DFT results

formula	symmetry	system	theory	result
rhombohedral ordered SnSe0.75Te0.25	R-3m	+1.5% biaxial strain in (0001), no Poisson relaxation	PET-OMat-S (machine-learned potential)	elastic strain energy 3.857 meV/atom; direction-averaged in-plane stress σip (positive for tension) 1.382 GPa
monoclinic Cu4Cs4Te3Se	Cm	-3% strain applied along the [100] axis	r2SCAN	elastic strain energy 1.941 meV/atom; uniaxial stress (tension positive) -0.493 GPa
rhombohedral GeSb2Se4	R-3m	-0.75% strain applied along the [0001] axis	r²SCAN+rVV10	elastic strain energy 0.175 meV/atom; uniaxial stress (tension positive) -0.292 GPa
monoclinic GaIn3Se3S	Cm	+1% strain applied along the [001] axis	LDA	elastic strain energy 0.562 meV/atom; uniaxial stress (tension positive) 0.676 GPa
Ga3AlN4	R3m	+1.6% uniaxial strain along [11-20], other dimensions held	GFN1-xTB (tight binding)	elastic strain energy 1.775 meV/atom; uniaxial stress (tension positive) 2.741 GPa
SiGe	P4322	+1.2% uniaxial strain along [001]	r2SCAN	elastic strain energy 1.091 meV/atom; uniaxial stress (tension positive) 1.468 GPa
GaBP2	P3m1	-3% biaxial strain in the (0001) plane	r2SCAN	elastic strain energy 25.22 meV/atom; direction-averaged in-plane stress σip (positive for tension) -9.010 GPa
rhombohedral Sn2Ge2STe3	R3m	+3% biaxial strain in (0001), no Poisson relaxation	PET-OMat-S (machine-learned potential)	elastic strain energy 13.09 meV/atom; direction-averaged in-plane stress σip (positive for tension) 2.279 GPa
orthorhombic Zn2Cd2MgS5	Imm2	-0.5% biaxial strain parallel to (001)	r2SCAN	elastic strain energy 0.227 meV/atom; direction-averaged in-plane stress σip (positive for tension) -0.328 GPa
tetragonal CdO (cadmium monoxide)	I4/m	+2.4% strain applied along the [100] axis	PBEsol	elastic strain energy 1.666 meV/atom; uniaxial stress (tension positive) 1.259 GPa
trigonal TiSi4TaC6	P3m1	+2.4% biaxial strain in (10-10), no Poisson relaxation	r²SCAN+SOC	elastic strain energy 20.19 meV/atom; direction-averaged in-plane stress σip (positive for tension) 11.21 GPa
β-plumbic oxide	P42/mnm	+1.5% strain along [100], no Poisson relaxation	B3LYP	elastic strain energy 0.954 meV/atom; uniaxial stress (tension positive) 2.073 GPa
tetragonal Ni2PdPtSi2	P4mm	+1.6% strain applied along the [001] axis	MACE-MPA-0 (machine-learned potential)	elastic strain energy 2.069 meV/atom; uniaxial stress (tension positive) 3.207 GPa
HgZn3S3Te	R3m	+1.6% uniaxial strain along [1-100], other dimensions held	PBEsol	elastic strain energy 1.479 meV/atom; uniaxial stress (tension positive) 1.385 GPa
hexagonal ordered GaTe0.5S0.5	P63mc	+0.8% biaxial strain parallel to (0001)	rVV10	elastic strain energy 0.945 meV/atom; direction-averaged in-plane stress σip (positive for tension) 0.691 GPa
monoclinic SnPb3S4	C2/m	-1.5% biaxial strain parallel to (001)	SevenNet-l3i5 (machine-learned potential)	elastic strain energy 3.357 meV/atom; direction-averaged in-plane stress σip (positive for tension) -1.356 GPa